According to HSE06 hybrid DFT, SrPdZnAsSb (space group P4/nmm) has a mean density of states in a window of roughly ±0.2 eV centred on EF of 0.430 states/eV per atom.
According to PET-MAD-S 1.6 (machine-learned potential), Al3Te2Se2 (space group C2/m) (-0.75% (100) biaxial strain) has a volume of 23.3 Å3/atom.
At the r2SCAN meta-GGA level, CoCu2 (space group P-3m1) shows a formation energy of 0.09 eV/atom.
According to HSE06 hybrid DFT, Rb2SnH5F (space group I4mm) (ε_[100] = +2.25%, uniaxial) has a calculated VBM–CBM gap of 2.98 eV.
According to r2SCAN meta-GGA, CdZn6Se7 (space group R3m) (+1.5% (0001) biaxial strain) has a volume of 24.0 Å3/atom.
At the r2SCAN meta-GGA level, In3Y4Fe2 (space group P2/m) shows a volume of 23.7 Å3/atom.
At the PBEsol+D3(BJ) level, AuAg2In4 (space group C2/m) shows a calculated VBM–CBM gap of 0.00 eV.
According to r2SCAN meta-GGA, dicobalt germanide (Co2Ge) (space group Pnma) (moments aligned ferromagnetically) (remark: doubtful) has a volume of 11.3 Å3/atom.
At the r2SCAN meta-GGA level, CsY2F7 (space group Cmmm) shows a formation energy of -4.23 eV/atom.
At the HISS level, Ag13In3 (space group Amm2) (ε_[100] = +1%, uniaxial) shows a calculated VBM–CBM gap of 0.00 eV.
According to HSE06 hybrid DFT, CsNbN2 (space group Fd-3m) (remark: doubtful: two programs disagree under PBEsol) has an extinction coefficient at 589 nm of 0.000.
According to DFT (PBEsol), CsPbH (space group P21/m) (remark: without LO-TO splitting) has a highest optical phonon frequency at Γ of 1344 cm-1.
According to r2SCAN meta-GGA, ordered In0.5Al0.5P0.75Sb0.25 (space group R3m) (-2% (11-20) biaxial strain) has a volume of 24.4 Å3/atom.
At the vdW-DF level, RhPtAl2 (space group P4/mmm) shows a lowest Γ-point phonon frequency excluding acoustic modes (imaginary reported as negative) of 57.26 cm-1.
At the TPSS level, Rb2KRuF6 (space group Fm-3m) (remark: doubtful: it includes the strain energy of another functional's geometry) shows a formation energy of -2.35 eV/atom.
Experiment gives unstrained WC (hexagonal, P-6m2) a density of 15.6 g/cm³. Experiment gives unstrained WC (δ-WC, hexagonal, P-6m2) a = 2.906, c = 2.839 Å (298 K). According to r2SCAN meta-GGA, hexagonal tungsten carbide (-1.5% (11-20) biaxial strain) has a cell length a of 2.886 Å, a cell length c of 2.794 Å, a volumetric mass density of 15.94 g/cm3, a mean NN distance of 2.174 Å, a shortest W–neighbor distance in the first coordination shell of 2.174 Å and a distance from tungsten to the furthest atom in its first coordination sphere of 2.187 Å.
At the PET-OMAD-S (machine-learned potential) level, HfPtNi4 (space group F-43m) ([001], [110] shear strain component = +2.25%) shows a ΔE vs. the undeformed cell of 1.992 meV/atom and a shearing stress of 2.329 GPa.
According to DFT (PBEsol), HfPtO4 (space group I41md) has an electron band mass of 0.99 m₀.
According to PET-OMat-S (machine-learned potential), CaAuP (space group I-4m2) has a compression modulus of 67 GPa.
At the WC level, SrAuP (space group P63/mmc) shows an isotropic shear modulus μ (Hill approximation) of 41.94 GPa, a Young's modulus (Voigt–Reuss–Hill average) of 105.4 GPa, a C11 of 167.5 GPa, a C12 of 65.00 GPa, a C13 of 33.16 GPa and a C33 of 91.73 GPa.
According to DFT (PBEsol), ZnMoN2 (space group P3m1) has a formation energy of 0.02 eV/atom.
According to BEEF-vdW, K2SnHfSe4 (space group Imma) has a directionally averaged hole effective mass (harmonic mean) of 0.291 m₀.
At the MN12-SX level, ScBiO4 (space group Cmmm) shows a calculated VBM–CBM gap of 2.17 eV.
At the optPBE-vdW level, Cu3Al5 (space group C2/m) shows a volume of 14.6 Å3/atom.